Simulation summary

compound  symmetry  case  theory  net spin moment [μB per atom]
MoF$_3$  R$\bar{3}$c  -  PBEsol  0.0
Sr₂CoMoO₆  Fm3̄m  at 4.5 GPa  PBEsol  0.3